Calculated properties

Task: estimate the LDA result for NiAs-type MoN.
Answer: density of electronic states g(E) within roughly 0.2 eV on either side of the Fermi level 0.458 states/eV per atom

Task: estimate the LDA result for TiCr₃Al₂C₂ [P3m1, trigonal] (+1.2% uniaxial strain parallel to [112̄0]).
Answer: density of electronic states g(E) within roughly 0.2 eV on either side of the Fermi level 0.598 states/eV per atom

Q: What does LDA give for TiPdAlAs [Pmn2₁, orthorhombic] (+1.6% uniaxial strain parallel to [010])?
A: The density of electronic states g(E) within roughly 0.2 eV on either side of the Fermi level is 0.663 states/eV per atom.

Q: What does GGA-PBEsol give for LaScFe₂O₆ [R32, rhombohedral]?
A: The density of electronic states g(E) within roughly 0.2 eV on either side of the Fermi level is 0.501 states/eV per atom, the spin polarisation of the electronic states near the Fermi level is -71.19 % and the highest spin magnetic moment among all atomic sites is 2.546 μ_B.

Q: What does GGA-PBE give for ZrAl₂Pb [Pmm2, orthorhombic] (using the ZrAl₂Sn cell parameters)?
A: The density of electronic states g(E) within roughly 0.2 eV on either side of the Fermi level is 0.416 states/eV per atom.

Task: estimate the GGA-PBEsol result for In2AlNSb2 [I-4m2] (-2% biaxial strain in the (001) plane).
Answer: density of electronic states g(E) within roughly 0.2 eV on either side of the Fermi level 0.331 states/eV per atom and average in-plane stress (σ_xx + σ_yy)/2 (tensile > 0) -0.657 GPa

Q: What does GGA-PBE give for SnGe [P3m1, trigonal]?
A: The density of electronic states g(E) within roughly 0.2 eV on either side of the Fermi level is 0.131 states/eV per atom.

Q: What does GGA-PBE give for PbGe [F4̄3m, cubic] (+2.25% biaxial (110) strain at constant perpendicular cell length)?
A: The density of electronic states g(E) within roughly 0.2 eV on either side of the Fermi level is 0.218 states/eV per atom, the average Fermi velocity is 7.530 10⁵ m/s, the strain energy is 8.482 meV/atom and the average in-plane stress (σ_xx + σ_yy)/2 (tensile > 0) is 1.812 GPa.